Calculated properties

Within r2SCAN, monoclinic CaP$_2$ in P2$_1$/c, monoclinic is found to have an effective mass of holes along c* of 0.42 m_0, a hole effective mass along b of 0.80 m_0 and a m$_h$* along a of 2.6 m_0.

Within r2SCAN, SrGdO(BO3) in Pnma is found to have a hole effective mass along the c axis of 1.9 m_0, a m$_h$* along a of 5.5 m_0 and a hole effective mass along b of 15 m_0.

orthorhombic Li$_2$AgGeF$_8$ in Cmmm, orthorhombic was studied in r2SCAN, where its m$_h$* along a equals 1.3 m_0.

Within r2SCAN+rVV10, US4Cl in P-1 is found to have a m$_h$* along a of 1.2 m_0.

orthorhombic NH$_4$ZrSnF$_7$ in Pmna, orthorhombic was studied in r2SCAN, where its hole effective mass along b equals 2.3 m_0, its hole effective mass along the c axis equals 8.3 m_0 and its m$_h$* along a equals 14 m_0.

orthorhombic Na$_2$Se$_3$ in Pnma, orthorhombic was studied in r2SCAN, where its hole effective mass along the c axis equals 1.4 m_0, its m$_h$* along a equals 1.7 m_0 and its hole effective mass along b equals 2.8 m_0.

ZrS2 in P63/mmc was studied in r2SCAN+rVV10, where its effective hole mass parallel to the ab plane equals 1.3 m_0 and its hole effective mass along the c axis equals 0.38 m_0.

monoclinic RbTl$_2$MoBr$_8$ in P2/m, monoclinic was studied in r2SCAN+U+rVV10, where its hole mass 4° off the c-axis equals 0.68 m_0, its hole effective mass along b equals 0.95 m_0 and its hole effective mass at 4° from the a* axis equals 3.6 m_0.

Within r2SCAN+U, orthorhombic Cr$_2$RhWO$_8$ in Cmmm, orthorhombic is found to have a m$_h$* along a of 1.5 m_0, a hole effective mass along the c axis of 2.3 m_0 and a hole effective mass along b of 6.2 m_0.

Within r2SCAN, orthorhombic BaAg$_2$S$_2$ in Pnma, orthorhombic is found to have a hole effective mass along b of 0.32 m_0, a m$_h$* along a of 1.6 m_0 and a hole effective mass along the c axis of 2.1 m_0.

orthorhombic Cs$_3$Sn$_2$Br$_4$Cl$_3$ in Immm, orthorhombic was studied in r2SCAN+rVV10, where its hole effective mass along b equals 0.099 m_0 and its m$_h$* along a equals 0.15 m_0.

Within r2SCAN+rVV10, C7H5Br2O2Re in P21/m is found to have a m$_h$* along a of 1.3 m_0, a hole effective mass along b of 7.7 m_0 and an effective mass of holes along c* of 41 m_0.